Computed values

Calculations on GaN:Zn with VASP (PBE+U) yield a log10 hole capture coefficient of -4.74 cm³/s and a radiative electron capture rate constant of 0.826 10⁻¹³ cm³/s.